Simulation summary

amorphous B53Mg47 oxynitride with 29% N / r2SCAN+rVV10 (remark: a learned potential made the glass) / electronic dielectric constant 2.87 / relative permittivity εr (static) 7.55
non-crystalline Ga0.79Ge0.21O1.605 / r2SCAN+rVV10 (remark: a learned potential made the glass) / electronic dielectric constant 3.43 / relative permittivity εr (static) 11.6
non-crystalline Al0.6Zr0.4O1.7 / r2SCAN+rVV10 (remark: a learned potential made the glass) / electronic dielectric constant 3.64 / relative permittivity εr (static) 14.6
non-crystalline Si0.52La0.35Al0.13O1.76 / r2SCAN+rVV10 (remark: a learned potential made the glass) / electronic dielectric constant 3.01 / relative permittivity εr (static) 11.4
non-crystalline SiLaOxNy (Si:La = 66:34, O:N = 74:26) / r2SCAN+rVV10 (remark: a learned potential made the glass) / electronic dielectric constant 3.46 / relative permittivity εr (static) 12.5
non-crystalline Zr0.53La0.23Hf0.12Ti0.12O1.885 / r2SCAN+rVV10 (remark: a learned potential made the glass) / electronic dielectric constant 4.60 / relative permittivity εr (static) 24.9
amorphous Si72Ba19Mg9 oxynitride with 59% N / r2SCAN+rVV10 (remark: a learned potential made the glass) / electronic dielectric constant 3.38 / relative permittivity εr (static) 9.47
amorphous Ge31Sb11S58 / r2SCAN+rVV10 (remark: a learned potential made the glass) / electronic dielectric constant 6.91 / relative permittivity εr (static) 13.9
amorphous Hf70Al22Zr8 oxynitride with 30% N / r2SCAN+rVV10 (remark: a learned potential made the glass) / electronic dielectric constant 5.04 / relative permittivity εr (static) 21.1
non-crystalline Zr0.47Al0.31Hf0.11Y0.11O1.79 / r2SCAN+rVV10 (remark: a learned potential made the glass) / electronic dielectric constant 4.12 / relative permittivity εr (static) 19.6
non-crystalline La0.61Ti0.39O1.695 / r2SCAN+rVV10 (remark: a learned potential made the glass) / electronic dielectric constant 4.54 / relative permittivity εr (static) 24.6
non-crystalline As0.3Te0.3Ge0.2Sb0.2 / r2SCAN+rVV10 (remark: a learned potential made the glass) / electronic dielectric constant 20.5 / relative permittivity εr (static) 36.1
non-crystalline Si0.64Al0.27Ti0.09O1.865 / r2SCAN+rVV10 (remark: a learned potential made the glass) / electronic dielectric constant 2.36 / relative permittivity εr (static) 5.23
non-crystalline In0.68Al0.2Si0.06Sn0.06O1.56 / r2SCAN+rVV10 (remark: a learned potential made the glass) / electronic dielectric constant 3.94 / relative permittivity εr (static) 14.2
non-crystalline In0.85Sn0.08Al0.07O1.54 / r2SCAN+rVV10 (remark: a learned potential made the glass) / electronic dielectric constant 4.40 / relative permittivity εr (static) 15.9
amorphous In58Sn42 oxide / r2SCAN+rVV10 (remark: a learned potential made the glass) / electronic dielectric constant 4.45 / relative permittivity εr (static) 16.1